Computed values

Task: estimate the DFT (r2SCAN) result for Pd₃AuZn₄ (P4/mmm, #123).
Answer: B0 153 GPa

Task: estimate the DFT (r2SCAN) result for YFe₂GeSi (I4mm, #107).
Answer: B0 120 GPa

Task: estimate the DFT (r2SCAN) result for Ti₂VAl₃ (Cmmm, #65).
Answer: B0 113 GPa

Task: estimate the DFT (r2SCAN) result for Sc₂Ni₃Si (P6₃/mmc, #194).
Answer: B0 156 GPa